{"formula": "low-density amorphous structure of InGaZnO₄ at 5.24 grams per cubic centimetre", "case": "nearest metal to an H on metal at an O vacancy holding one H (charge +1)", "xc": "LAK on r2SCAN geometries", "remark": "such values missed their lab check; a learned potential made the glass; some sites aren't minima in HSE06; some sites include a lasting rearrangement of the glass", "largest magnitude of the ⁷¹Ga quadrupole coupling constant C_Q over 13 sites where the metal is Ga [MHz]": 23.3, "1σ spread of the ⁷¹Ga NQCC (C_Q, absolute value) across 13 Ga-occupied sites [MHz]": 5.1}
{"formula": "a-Si₃N₄ with 4.3 NH₂/nm² and 4.3 NH/nm²", "case": "reaction Mo(CO)6 → MoC6O6(NH2)* (in which the surface's Si-N bond parts, with what it took from the surface in brackets) at a full inhibitor layer of 2,2,6,6-tetramethyl-3,5-heptanedione (enol) (bound by Hthd + NH2* → C11H19O2* + NH3; 1.7 per nm²), less one molecule per cell,, supercell area of 1.16 nm²", "xc": "ωB97M-V//r2SCAN+rVV10", "remark": "not checked against measurements; its edge-sharing tetrahedra may be unusually reactive; one patch of a glass that a learned potential made; the reference layer relaxed to a lower form; the slab has a lower form", "E_TS − E(separated reactants) [eV]": 1.10, "activation energy from the adsorbed state [eV]": 1.84, "E_TS(inhibited) − E_TS(uninhibited), each at its best site [eV]": -0.07, "reaction energy from the separated reactants to the adsorbed products [eV]": -0.38}
{"formula": "amorphous Ga-Zn oxide (Ga:Zn = 2:1)", "case": "O atom (bonded to 2 Ga and 1 Zn; 2.74 Å from the defect) at interstitial H (charge -1; as H on metal; nearest metals Ga at 1.6 Å, Ga at 2.1 Å, Ga at 2.9 Å, Zn at 3.1 Å and Zn at 3.2 Å)", "xc": "HSE06 on r2SCAN geometries", "remark": "such values missed their lab check; a learned potential made the glass; usually not the lowest form at this charge; includes a lasting rearrangement of the glass; the sign means little, as η is near 1", "¹⁷O quadrupole coupling constant (C_Q) [MHz]": -5.40}
{"formula": "a-Ta₂O₅ (4.7 OH/nm²)", "case": "reaction O-H* + Ru(tmm)(CO)3 → O-Ru(CO)3(tmm·H)* (Ru(tmm)(CO)3 = tricarbonyl(trimethylenemethane)ruthenium) at a full inhibitor layer of trimethoxy(propyl)silane (bound by Si(nPr)(OMe)3 + H* → SiC5H13O2* + CH4O; 1.6 per nm²), less one molecule per cell,, supercell area of 1.27 nm²", "xc": "r2SCAN+rVV10", "remark": "one patch of a glass that a learned potential made; the slab has a lower form", "r‡(H–C) for the reacting atoms [Å]": 1.88, "r‡(Ru–O) for the reacting atoms [Å]": 2.73, "r‡(O–H) for the reacting atoms [Å]": 0.99, "r‡(Ru–C) for the reacting atoms [Å]": 3.15}
{"formula": "clean (0001) surface of ruthenium", "case": "RuO4 adsorbed on a full inhibitor layer of pyridine (bound by pyridine → pyridine*; 2.5 per nm²), less one molecule per cell,, 1.57 nm² periodic slab, gas held at 10 Pa", "xc": "transition-state theory on optB88-vdW//r2SCAN+rVV10", "remark": "not checked against measurements; with estimated vibrations", "log10 of the equilibrium fractional coverage of the molecular (non-dissociated) precursor state at 250 °C, ignoring its reactions": 0.0}
{"formula": "amorphous InGaZnO_x (In/Ga/Zn molar ratio 2/3/1)", "case": "O atom (bonded to 2 In, 1 Ga and 1 Zn; 3.51 Å from the defect) at interstitial H (charge +1; as a hydroxyl; nearest metals Ga at 2.6 Å, Zn at 2.6 Å, Ga at 2.6 Å, Ga at 2.9 Å and Ga at 3.3 Å)", "xc": "r²SCAN", "remark": "not checked against measurements; a learned potential made the glass; without the cell's charged background, about 0.2 eV higher per unit of positive charge; with the core hole its sign may differ", "ΔE_B(O 1s, initial state) with respect to the pristine-film O average [eV]": 0.16, "initial-state O 1s core-level binding energy shift relative to the same atom in the defect-free structure [eV]": 0.12}
{"formula": "a-HfO₂ (6.7 OH/nm²)", "case": "reaction C5HF6O2* + H* → Hhfac at a full inhibitor layer of hexafluoroacetylacetone (enol) (bound by Hhfac + OH* → C5HO2F6* + H2O; 2.5 per nm²), supercell area of 1.19 nm²", "xc": "transition-state theory on rev-vdW-DF2//r2SCAN+rVV10", "remark": "r2SCAN+rVV10 missed its lab check on layers' densities and losses; one patch of a glass that a learned potential made", "log10 of the net turnover frequency in s⁻¹ at 150 °C, neglecting competing reactions": -5.3, "log10 of the net turnover frequency in s⁻¹ at 250 °C, neglecting competing reactions": -1.7, "log10 of the net turnover frequency in s⁻¹ at 350 °C, neglecting competing reactions": 0.7, "log10 of the net turnover frequency in s⁻¹ at 450 °C, neglecting competing reactions": 2.4}
{"formula": "alpha-SnO", "sg": "P4/nmm", "case": "V_O, charge 0, atom: O with 4 Sn at 2.22 to 2.24 Å, 2.7 Å from the defect", "xc": "PBEsol ΔSCF on r2SCAN geometries", "remark": "such values missed their lab check", "O 1s core-level shift (CLS) referenced to the ideal bulk crystal [eV]": -0.02}
{"formula": "a-Al₂O₃ (7.2 OH/nm²)", "case": "reaction O-[C3H9Si]* + Mo(NMe2)4 → O-Mo(NMe2)3* + [C3H9Si]NMe2 (Mo(NMe2)4 = tetrakis(dimethylamido)molybdenum) at a full inhibitor layer of (dimethylamino)trimethylsilane (bound by SiMe3(NMe2) + H* → SiC3H9* + C2H7N; 2.7 per nm²), supercell area of 1.11 nm²", "xc": "rev-vdW-DF2//r2SCAN+rVV10", "remark": "not checked against measurements; one patch of a glass that a learned potential made; the slab has a lower form", "E_TS − E(separated reactants) [eV]": 1.82, "activation energy from the adsorbed state [eV]": 2.42, "reaction energy from the separated reactants to the adsorbed products [eV]": 1.56, "overall reaction energy, separated reactants to separated products [eV]": 0.46}
{"formula": "SiN adsorbed on the (100) facet of RuAl with Al as the terminating layer", "xc": "r2SCAN+rVV10//rev-vdW-DF2", "remark": "the same calculation in rev-vdW-DF2 missed its lab check", "reaction energy to form it from the gases NH₃, SiH₄ and H₂ [eV]": 0.33}
{"formula": "isolated neutral Sr–Y atom pair", "case": "lowest potential curve found, separated-atom asymptote set to zero", "xc": "scalar-relativistic Hartree-Fock", "remark": "not checked against measurements", "interatomic potential at 0.3 Å [eV]": 9332.2, "interatomic potential at 0.35 Å [eV]": 6223.6, "interatomic potential at 0.4 Å [eV]": 4357.2, "interatomic potential at 0.45 Å [eV]": 3194.1, "interatomic potential at 0.5 Å [eV]": 2301.6, "interatomic potential at 0.6 Å [eV]": 1248.5}
{"formula": "silanol-terminated α-quartz SiO₂(0001) slab (geminal SiOH: 9.7 nm⁻²)", "case": "N atom (in C8H26N4Sn; bonded to 2 C and Sn; one of 2 alike) of reacted Sn(NMe2)4 (turned into C8H26N4Sn (with H2 from the slab, on O)), adsorbate coverage of 0.70 per nm²", "xc": "r2SCAN ΔSCF on r2SCAN+rVV10 geometries", "remark": "its lab check passed, but had no case like this; other products may be lower", "E_B(N 1s) (adsorbate-free surface E_vac = 0, calibrated to one experimental line) [eV]": 404.18}